Calculated properties

With DD-r2SCAN, we obtain for a vacancy–Al defect pair (V(O)–Al(Hf)) in hafnium dioxide (Pca2_1) (most stable configuration of each charge state) (remark: not checked against measurements) a minimum principal component of the elastic dipole tensor, charge state -1, Fermi level at the valence band maximum (positive for expansion) of -15.1 eV, an elastic dipole P_mid (intermediate eigenvalue, positive for outward expansion of the crystal), charge -1, EF = VBM of -11.5 eV and a largest eigenvalue of the defect force-dipole tensor at charge -1, with the Fermi level at the valence band edge (positive when the defect expands the lattice) of 0.0 eV. With DFT (PBEsol), we obtain for alpha-titanium aluminium carbide 312 (remark: not checked against measurements) a ρλ along the a axis at constant λ of 14.4 ×10⁻¹⁶ Ω m², a resistivity–mean free path product for transport along c, constant-λ approximation of 60.7 ×10⁻¹⁶ Ω m² and a direction-averaged ρ₀λ product (constant mean free path approximation) of 19.3 ×10⁻¹⁶ Ω m². With r2SCAN meta-GGA, we obtain for an O atom (bonded to 1 Ga and 3 Zn; 2.92 Å from the defect) at an O vacancy holding one H (charge +1; as H on metal; the missing O was bonded to 3 In and 1 Zn; nearest metals Zn at 1.8 Å, In at 2.2 Å, In at 2.3 Å, In at 2.5 Å and Zn at 3.0 Å) in InGaZnO4 (amorphous) (remark: not checked against measurements; a learned potential made the glass; without the cell's charged background, about 0.2 eV higher per unit of positive charge; with the core hole its sign may differ) an initial-state ΔBE(O 1s) vs. the O mean in the defect-free film of 0.89 eV and an O 1s binding energy shift in the initial-state approximation, relative to the same atom without the defect of 0.11 eV. With PBEsol ΔSCF on r2SCAN geometries, we obtain for a H–vacancy defect pair (H(i)–V(O)) in α-aluminium oxide (charge -1, atom: O with 3 Al at 1.79 to 1.89 Å, 3.9 Å from the defect) (remark: such values missed their lab check) a change in oxygen 1s binding energy from its perfect-crystal value of -1.06 eV. With transition-state theory on ωB97M(2)//PBE0-D3(BJ), we obtain for the gas-phase reaction Zn(OiPr)2 → Zn(OH)(OiPr) + propene (remark: not checked against measurements) a log10 of the HPL rate constant k∞ in s⁻¹ at 200 °C of -14.1, a log10 of the HPL rate constant k∞ in s⁻¹ at 300 °C of -9.2 and a log10 of the HPL rate constant k∞ in s⁻¹ at 400 °C of -5.7. With r2SCAN + spin-orbit coupling + Boltzmann transport with a constant mean free path, we obtain for D023 zirconium trialuminide (at the r2SCAN equilibrium geometry) (remark: not checked against measurements) a transverse orbital magnetoresistance ratio averaged over three axes for field times mean free path of 100 T nm of 1.2 %, a transverse orbital magnetoresistance ratio averaged over three axes for field times mean free path of 1000 T nm of 41 %, a three-axis-averaged longitudinal orbital magnetoresistance at Bλ = 100 T·nm of 0.55 % and a three-axis-averaged longitudinal orbital magnetoresistance at Bλ = 1000 T·nm of 20 %. Calculations on [HfF(OH)3(H2O)2] (solvent: water) (six-coordinate, distorted octahedral, singlet spin state) with B3LYP-D4/C-PCM with no outer waters yield an oxygen–hydrogen bond length for the most positive hydrogen of 0.971 angstrom, a ZPE correction of 224.1 kJ/mol and a Hf coordination number of 6. Calculations on a Ga atom (bonded to 5 O at 1.77 to 2.15 Å) in amorphous gallium-zinc oxide (5:1 Ga:Zn) (no defects, quench #1) with LAK on r2SCAN geometries (remark: such values missed their lab check; a learned potential made the glass) yield a nuclear quadrupole coupling constant C_Q of ⁷¹Ga of 20.4 MHz. With r2SCAN-D4//PBE0-D3(BJ), we obtain for the gas-phase reaction MoF5 + NH3 → MoF4(NH2) + HF (remark: not checked against measurements) a reaction enthalpy change, ΔH_rxn (298 K) of -13.8 kJ/mol. With LAK on r2SCAN geometries, we obtain for a Zn atom (bonded to 4 O; 2.59 Å from the defect) at interstitial H (charge -1; as H on metal; nearest metals Zn at 1.6 Å, Zn at 1.9 Å, Zn at 2.6 Å, Ga at 2.8 Å and Zn at 3.2 Å) in amorphous 1:1:2 indium-gallium-zinc oxide (remark: such values missed their lab check; a learned potential made the glass; usually not the lowest form at this charge) a QCC C_Q for Zn-67 of -15.0 MHz. Calculations on interstitial H in amorphous Ga-Zn oxide (Ga:Zn = 1:5) (mean over 4 sites with 3 Zn around the site) with HSE06 hybrid DFT (remark: a learned potential made the glass; not checked against measurements) yield a smallest activation energy for an elementary H jump between metal cations, charge state -1 of 0.96 eV. With r2SCAN meta-GGA, we obtain for an O atom (neighbours Ga at 1.92 Å (which has 3 O), Ga at 1.97 Å (5 O), Zn at 2.01 Å (4 O), Zn at 2.08 Å (5 O); 3.18 Å from the defect) at an O vacancy (charge +1; the missing O was bonded to 1 Ga and 3 Zn; nearest metals Ga at 1.9 Å, Zn at 2.5 Å, Zn at 2.6 Å, Zn at 2.7 Å and Ga at 3.6 Å) in amorphous gallium-zinc oxide (1:1 Ga:Zn) (remark: a learned potential made the glass; this form is never the stable one in HSE06) a s contribution to the local spin moment in the PAW sphere of 0.007 electrons and a spin-up minus spin-down p occupancy of the atom's PAW sphere of 0.051 electrons. Calculations on oxygen-deficient tetragonal Hf0.25Zr0.75O2 (P42/nmc), 1.56% of O sites vacant with no charge compensation (cell and ions relaxed to zero stress, single Zr24Hf8O63 SQS cell) with DFT-LDA (remark: not checked against measurements) yield a smallest of the three pseudocubic lattice parameters of 5.022 angstrom, an intermediate pseudo-cubic cell parameter of 5.022 angstrom and a pseudocubic long-axis length of 5.106 angstrom. Calculations on an N atom (bonded to H, C and N, and to Ru of the surface) of intact adsorbed benzotriazole on bare Ru(0001) slab (coverage 0.99 × 10¹⁴ cm⁻²) with RPBE ΔSCF on r2SCAN+rVV10 geometries (remark: its lab check passed, but had no case like this) yield a N 1s core-electron binding energy (CEBE) from EF on a scale anchored to one measured line of 400.38 eV. With ωB97X-D3(BJ), we obtain for gaseous ZrCp2Me⁻ (singlet, anion of: bis(cyclopentadienyl)(methyl)zirconium) (remark: a ground state's spin is unsure) a Hirshfeld charge on Zr of 0.26 e, a charge on each cyclopentadienyl moiety by Hirshfeld partitioning of -0.44 e and a sum of Hirshfeld atomic charges over the CH3 ligand of -0.37 e. Calculations on the first transition state in the wet etching of SiGe by F⁻(aq), modeled as Ge-Si bond breaking in the GeH(SiH3)2-SiH3 cluster (3 further explicit waters, etchant at 1 mol/L, direct path with no adduct; at this point: Ge-F forms, Ge-O forms and Ge-Si breaks) with B3LYP-D4/C-PCM yield a d(Ge–Si) for the bond to the leaving group of 3.868 angstrom and an imaginary frequency (absolute value) of 58 cm^-1. With HSE06 hybrid DFT, we obtain for a substitutional Cl impurity in cubic diamond (carbon) (most stable configuration of each charge state) (remark: the spin is unsure) an acceptor ionization energy (0/−) of 3.98 eV, a pressure derivative of the (0/-1) level position above the valence-band maximum of 3 meV/GPa and a d(EC − ET)/dp, 0/-1 level of 3 meV/GPa. With harmonic transition-state theory on rev-vdW-DF2, we obtain for the reaction MoH(NH3)Cp2* → MoH(NH2)Cp2* + H* on Mo/N-terminated β-Mo2N(001) (remark: this method missed its lab check on barriers) a log10 of the forward rate coefficient in s⁻¹ at 200 °C of 0.0, a log10 of the forward rate coefficient in s⁻¹ at 300 °C of 2.1, a log10 of the forward rate coefficient in s⁻¹ at 400 °C of 3.6 and a 300 °C reverse rate constant per site at unit coverages, log10(k/s⁻¹) of -5.4. With rev-vdW-DF2, we obtain for alpha-hexaboron monoxide an ω_max (no LO–TO splitting) of 1151 cm^-1, a zero-point vibrational energy (ZPVE) of 0.136 eV per atom and a vibrational entropy S_vib(298 K), per mol f.u. of 36.9 J/(mol K). Calculations on Al_Co substitutional defect at the coincidence-site interface of CoAl(110) and cubic (3C) SiC(111) with Si termination (interface area per antisite atom 0.90 nm², commensurate at 8:11 surface cells, 12.4° twist, SiC strains 3.1% / -3.3%) with r2SCAN meta-GGA (remark: this method missed its lab check; an idealized interface, with no sites tried inside the SiC; the host has moments that may be an artifact; may not be fully relaxed; the interface was relaxed in a higher electronic state; includes a transfer of charge that parted faces wouldn't have) yield a Rice–Wang change in the work of separation per antisite atom on the SiC fracture surface (negative if embrittling) of -1.05 eV and a change in the work of separation per unit area, antisite atom on the SiC fracture surface of -0.19 J m⁻². Calculations on tantalum- and nitrogen-doped tetragonal Hf0.5Zr0.5O2 (space group P42/nmc) with Ta on 3.12% of the cation sites and N on 1.56% of the anion sites (cell and ions relaxed to zero stress, single Zr16Hf15TaO63N SQS cell) with r2SCAN meta-GGA (remark: not checked against measurements) yield a calculated bandgap energy (counting any defect levels) of 4.33 eV. Calculations on a C atom (bonded to 2 C and N) of intact adsorbed aniline on bare Cu(111) slab (coverage 1.14 × 10¹⁴ cm⁻²) with RPBE ΔSCF on r2SCAN+rVV10 geometries (remark: its lab check passed, but had no case like this) yield a C 1s core-electron binding energy (CEBE) from EF on a scale anchored to one measured line of 285.69 eV. Calculations on rearranged, initially bare β-Si3N4(0001) with 0.7 N/nm² each replaced by 3 F (1.50 nm^2 surface supercell) with r2SCAN+rVV10 (remark: a rebuilt layer, which a real surface needn't reach) yield a number of broken back bonds per cell of 2. Calculations on one impact of a neutral 6.8 eV Xe atom on adsorbate-free Pt(111) (target at 0 K, bombarded at 30° to the normal, line of incidence 1.53 and 1.72 Å from two Pt atoms in the top surface plane, depth zero at the highest host atom, negative on the vacuum side) with r2SCAN molecular dynamics (remark: one trajectory, not a mean) yield a projectile KE after 1.3 fs of 6.87 eV, a projectile KE after 24 fs of 6.91 eV, a projectile KE after 44.4 fs of 6.86 eV, a projectile KE after 65.1 fs of 6.40 eV, a projectile KE after 87.5 fs of 4.12 eV and a projectile KE after 92.8 fs of 3.42 eV. With ωB97M-V without VV10//ωB97X-D3(BJ), we obtain for gaseous BF(OH) (name: fluoro(hydroxo)boron) (remark: not checked against measurements) an α_iso (static, electronic) of 3.60 Å³. With DFT (PBEsol), we obtain for the band of the Ge-Cl stretch of Cl bonded to Ge (one mode per cell) at the reacting site after the step SiH3Cl(g) → SiH3* + Cl* (at the two atoms of one dimer (bare Ge and bare Ge)) on Si(001)-2×1 with adsorbed H on all spectator sites (supercell cross-section 2.4 nm²) (remark: not checked against measurements; the product may have lower forms; rough, from few k-points) a sum of the two in-plane components of the infrared intensity per cell of 21 km/mol. With DD-RSH-CAM, we obtain for vanadium at the Y position in C-type yttrium(III) oxide (substitutional on Wyckoff letter d (multiplicity 24), surrounded by 6 oxygen atoms averaging 2.28 Å away) a distance between V and its nearest neighbor O in the -1 charge state of 2.25 angstrom, an off-center displacement of V (charge state -1) of 0.04 angstrom, a distance between V and its nearest neighbor O in the -2 charge state of 2.11 angstrom and an off-center displacement of V (charge state -2) of 0.39 angstrom. With r2SCAN meta-GGA, we obtain for the 30 In atoms in amorphous In-Ga-Zn oxide (In:Ga:Zn = 5:1:6) (defect-free, quenched sample 3) (remark: not checked against measurements; a learned potential made the glass) an initial-state σ(ΔEB) of In 1s across atoms of 0.24 eV, an initial-state min(EB) − ⟨EB⟩ for In 1s of -0.62 eV and a maximum initial-state In 1s binding-energy shift relative to the mean over these atoms of 0.46 eV. With r2SCAN meta-GGA, we obtain for an In atom (bonded to 6 O; 3.83 Å from the defect) at an O vacancy holding one H (charge -1; as H on metal; the missing O was bonded to 4 In; nearest metals In at 1.9 Å, In at 2.0 Å, In at 2.3 Å, In at 2.3 Å and Ga at 3.5 Å) in amorphous 3:1:2 indium-gallium-zinc oxide (remark: not checked against measurements; a learned potential made the glass; metals trap two of the electrons, and in HSE06 such forms are almost never as stable as charge +1; without the cell's charged background, about 0.2 eV higher per unit of positive charge; with the core hole its sign may differ) an initial-state ΔBE(In 1s) vs. the In mean in the defect-free film of -0.42 eV and an In 1s binding energy shift in the initial-state approximation, relative to the same atom without the defect of -0.06 eV. Calculations on the appearance of As⁺ from gas-phase AsO under electron impact (co-products: O + 2 e⁻) with PBE0-D3(BJ)//ωB97X-D3(BJ) (remark: not checked against measurements; an atom's spin-orbit lowering may be too small) yield a thermochemical onset at 0 K of 14.55 eV. With r2SCAN+rVV10, we obtain for MoS2 (2H, freestanding monolayer, 2% biaxial tension) with Ta in place of one Mo atom (remark: a lower bound, as the guest's own compounds aren't counted; not checked against measurements) a neutral defect formation energy (Mo-rich, Ta from bcc Ta) of -0.68 eV and a neutral defect formation energy (S-rich, Ta from bcc Ta) of -3.42 eV. Calculations on solid Zn(bipy)(acac)2 (molecular crystal, P212121, Z = 4 (primitive cell)) with r2SCAN-D4//rev-vdW-DF2 (remark: the same calculation in rev-vdW-DF2 missed its lab check on differences between like compounds) yield a magnitude of the static lattice energy (vibrations neglected) of 176.0 kJ/mol, a latent heat of sublimation at 298 K, estimated by subtracting 2RT from the static energy of 171.0 kJ/mol and a D4 dispersion contribution to the static sublimation energy of 93.9 kJ/mol.